beta-Si3N4, Si antisite on the N site neighboring an interstitial H atom, charge +1, spin 1/2, on the N site with 3 Si at a mean 1.74 Å, about Cs symmetry by r²SCAN on HSE06 geometries (remark: this charge is never the stable one) → integrated spin density summed over all H sites 0.00 electrons, integrated spin density summed over all N sites 0.40 electrons, integrated spin density summed over all Si sites 0.60 electrons
Si2N2O (space group Cmc21), O on N's site next to interstitial H, charge +1, spin 1/2, about C1 symmetry by DD-PBE0 on HSE06 geometries (remark: this charge is never the stable one) → integrated spin density summed over all H sites 0.86 electrons, integrated spin density summed over all N sites 0.09 electrons, integrated spin density summed over all O sites 0.06 electrons, integrated spin density summed over all Si sites 0.00 electrons
zircon-type HfSiO4, interstitial H atom neighboring an interstitial H atom, charge -1, spin 1/2, about C2 symmetry by PBEsol on HSE06 geometries (remark: this charge is never the stable one) → integrated spin density summed over all H sites 0.59 electrons, integrated spin density summed over all Hf sites 0.03 electrons, integrated spin density summed over all O sites 0.29 electrons, integrated spin density summed over all Si sites 0.08 electrons
wurtzite ZnO (space group P63mc), vacancy of Zn next to interstitial H, charge +1, spin 1, about Cs symmetry by DD-PBE0 on HSE06 geometries → integrated spin density summed over all H sites 0.00 electrons, integrated spin density summed over all O sites 1.95 electrons, integrated spin density summed over all Zn sites 0.05 electrons
alpha-quartz SiO2, substitutional Zr impurity at the Si site neighboring an interstitial H atom, charge 0, spin 1/2, about C1 symmetry by PBEsol on HSE06 geometries (remark: this charge is never the stable one) → integrated spin density summed over all H sites 0.03 electrons, integrated spin density summed over all O sites 0.34 electrons, integrated spin density summed over all Si sites 0.10 electrons, integrated spin density summed over all Zr sites 0.53 electrons
HfZrO4 (space group Pc), interstitial H, polar orthorhombic phase, Hf and Zr in alternate (001) planes, charge 0, spin 1/2, about C1 symmetry by PBEsol on HSE06 geometries (remark: this charge is never the stable one) → integrated spin density summed over all H sites 0.18 electrons, integrated spin density summed over all Hf sites 0.11 electrons, integrated spin density summed over all O sites 0.28 electrons, integrated spin density summed over all Zr sites 0.42 electrons
A-La2O3, interstitial H atom neighboring an interstitial H atom, charge -1, spin 1/2, about C2 symmetry by HSE06 hybrid DFT (remark: this charge is never the stable one) → integrated spin density summed over all H sites 0.66 electrons, integrated spin density summed over all La sites 0.00 electrons, integrated spin density summed over all O sites 0.34 electrons
monoclinic HfO2, interstitial H atom, charge 0, spin 1/2, about C1 symmetry by r²SCAN on HSE06 geometries (remark: this charge is never the stable one) → integrated spin density summed over all H sites 0.59 electrons, integrated spin density summed over all Hf sites 0.06 electrons, integrated spin density summed over all O sites 0.35 electrons
monoclinic ZrO2 (space group P21/c), substitutional N impurity at the O site neighboring an interstitial H atom, charge -1, spin 1/2, on the O site with 3 Zr at a mean 2.09 Å, about C1 symmetry by DD-PBE0 on HSE06 geometries (remark: this charge is never the stable one) → integrated spin density summed over all H sites 0.01 electrons, integrated spin density summed over all N sites 0.00 electrons, integrated spin density summed over all O sites 0.29 electrons, integrated spin density summed over all Zr sites 0.69 electrons
diamond cubic Si, single vacancy neighboring an interstitial H atom, charge -1, spin 1, about C3v symmetry by DD-PBE0 on HSE06 geometries (remark: the ground state is unsure) → integrated spin density summed over all H sites 0.09 electrons, integrated spin density summed over all Si sites 1.91 electrons
anatase TiO2 (space group I41/amd), substitutional N impurity at the O site neighboring an interstitial H atom, charge +1, spin 1/2, about Cs symmetry by DD-PBE0 on HSE06 geometries (remark: this charge is never the stable one) → integrated spin density summed over all H sites 0.05 electrons, integrated spin density summed over all N sites 0.75 electrons, integrated spin density summed over all O sites 0.23 electrons, integrated spin density summed over all Ti sites -0.03 electrons
c-In2O3, substitutional N impurity at the O site neighboring an interstitial H atom, charge +1, spin 1/2, about C1 symmetry by HSE06 hybrid DFT (remark: this charge is never the stable one) → integrated spin density summed over all H sites 0.00 electrons, integrated spin density summed over all In sites -0.01 electrons, integrated spin density summed over all N sites 0.85 electrons, integrated spin density summed over all O sites 0.16 electrons
cassiterite (SnO2), Sn-site vacancy neighboring an interstitial H atom, charge -2, spin 1/2, about C1 symmetry by r²SCAN on HSE06 geometries → integrated spin density summed over all H sites 0.00 electrons, integrated spin density summed over all O sites 1.02 electrons, integrated spin density summed over all Sn sites -0.02 electrons